| formula | symmetry | functional | density of electronic states g(E) within roughly 0.2 eV on either side of the Fermi level [states/eV per atom] |
|---|---|---|---|
| Mg2WPt3 | P4/mmm | WC | 0.385 |